La2GeN (Cmcm)
functional: r2SCAN
elastic constant C44: 41.3 GPa
elastic constant C55: 56.0 GPa
elastic constant C66: 45.7 GPa

Y3Te2Se (#12)
functional: r2SCAN+rVV10
elastic constant C11: 111 GPa
elastic constant C12: 42.5 GPa
elastic constant C13: 58.4 GPa
elastic constant C22: 112 GPa
elastic constant C23: 57.8 GPa
elastic constant C33: 99.3 GPa

Sr6FeIr2O12 (#12)
functional: r2SCAN+U
elastic constant C11: 228 GPa
elastic constant C12: 112 GPa
elastic constant C13: 80.6 GPa
elastic constant C22: 226 GPa
elastic constant C23: 82.1 GPa
elastic constant C33: 250 GPa

Hf3Ti2Zn3 (#71)
functional: r2SCAN
elastic constant C11: 164 GPa
elastic constant C12: 118 GPa
elastic constant C13: 81.9 GPa
elastic constant C22: 212 GPa
elastic constant C23: 32.6 GPa
elastic constant C33: 237 GPa

Ca2NiAu3Ga4 (#115)
functional: r2SCAN
elastic constant C11: 109 GPa
elastic constant C12: 62.4 GPa
elastic constant C13: 82.2 GPa
elastic constant C33: 133 GPa
elastic constant C44: 25.3 GPa
elastic constant C66: 22.5 GPa

Sr2Pd2Ag3 (#12)
functional: r2SCAN
elastic constant C11: 88.5 GPa
elastic constant C12: 47.9 GPa
elastic constant C13: 48.8 GPa
elastic constant C22: 80.8 GPa
elastic constant C23: 57.7 GPa
elastic constant C33: 84.1 GPa

Gd2ZnTiO6 (P21/c)
functional: r2SCAN
elastic constant C44: 110 GPa
elastic constant C55: 85.0 GPa
elastic constant C66: 64.2 GPa
elastic constant C15: 2.5 GPa
elastic constant C25: -3.1 GPa
elastic constant C35: 4.4 GPa

Ca4Ni3C5 (C2/m)
functional: r2SCAN
elastic constant C46: -0.8 GPa

CrO(PO4) (#9)
functional: r2SCAN+U
elastic constant C46: -11.9 GPa

Li6CuB4O10 (#2)
functional: r2SCAN
elastic constant C11: 77.0 GPa
elastic constant C12: 42.0 GPa
elastic constant C13: 47.5 GPa
elastic constant C22: 172 GPa
elastic constant C23: 35.8 GPa
elastic constant C33: 233 GPa

In6Ga2Bi (#12)
functional: r2SCAN
elastic constant C44: 13.4 GPa
elastic constant C55: 5.0 GPa
elastic constant C66: -0.1 GPa
elastic constant C15: 0.0 GPa
elastic constant C25: -1.4 GPa
elastic constant C35: -1.6 GPa

ZnZr6N3 (#11)
functional: r2SCAN
elastic constant C44: 86.9 GPa
elastic constant C55: 72.5 GPa
elastic constant C66: 78.4 GPa
elastic constant C15: -5.1 GPa
elastic constant C25: 15.4 GPa
elastic constant C35: -15.1 GPa